DFT results

[MACE-MPA-0 (machine-learned potential)] Sr2HfZrO6 (Amm2): volume = 14.6 Å³/atom
[MACE-MPA-0 (machine-learned potential)] MoPd2NiGe2 (P-4m2): volume = 15.0 Å³/atom